- BaCoSi (space group P4/nmm, #129): r2SCAN density of states within about 0.4 eV of the Fermi energy 0.577 states/eV per atom, electron spin polarization in an energy window around E_F -9.54 %, maximum local spin moment 0.061 μB
- Ba2TiMnSe6, (10-10) film, approximately 12 Å thick, with S on the outermost Se sites: HSE06 maximum local spin moment 3.451 μB
- FePtCu2 (space group P4mm), (110) surface, 7.6 Å film: r2SCAN (remark: doubtful: it includes the strain energy of another functional's geometry) surface energy γ 1.94 J/m^2
- Lu5Ir2 (space group C2/c), (001) surface, 10.4 Å film: PBEsol density of states within about 0.2 eV of the Fermi energy 0.894 states/eV per atom
- BaAu2SiSe4 (space group I222, #23), neutral Ba vacancy, 32-site supercell: r2SCAN mean radial shift ⟨Δr⟩ of the defect's first neighbours (negative if inward) 0.027 Å, largest atomic shift in the host crystal 0.108 Å
- Y3Ir (space group Pnma), (100) surface, 3.6 Å film: LDA (remark: doubtful: it includes the strain energy of another functional's geometry) surface energy γ 1.62 J/m^2
- FeCuO (space group P4/nmm, #129), sheet, layer count 1: rVV10 (remark: not the ground state) cleavage energy 0.88 J/m^2
- Cd2Zn3SeSTe3 (space group Cm, #8): PET-MAD-S 1.6+D3(BJ) (machine-learned potential) formation energy from the elements -0.63 eV atom⁻¹
- Al4PAsSb2 (space group I-4, #82): r2SCAN length of lattice vector a 5.883 Å, cell length c 11.68 Å
- Rh5NiS8 (space group I-4m2, #119), neutral S vacancy (next to 4 Rh), 28-atom host supercell, chemical potentials taken from the elemental phases: r2SCAN formation energy 2.67 eV
- MnAlF5 (space group Cmcm, #63), Fe dopant on a Mn site, 1-in-6 replacement: HSE06 (remark: doubtful: it includes the strain energy of another functional's geometry) substitution energy 0.96 eV
- Ca3Mg2Ag (space group C2/m), neutral Ag-on-Mg antisite (next to 4 Ag, 8 Ca and 2 Mg), 36-atom cell: r2SCAN density of states within about 0.4 eV of the Fermi energy 0.733 states/eV per atom